{"compound": "adatom on Fe(110)", "system": "added Fe atom (originally bonded to 4 Fe) carrying 2 Cl and 1 py (py = pyridine), surface area of 1.44 nm² per cell", "method": "r2SCAN+rVV10", "remark": "a state may be metastable", "q_Bader(Fe) [e]": 0.73, "overall QTAIM (Bader) charge of the ligands [e]": -2.47, "displacement of the Fe atom away from the surface [Å]": 0.16, "smallest bond length linking the iron atom to the surface [Å]": 2.38, "residual coordination number of the Fe atom to the surface": 4}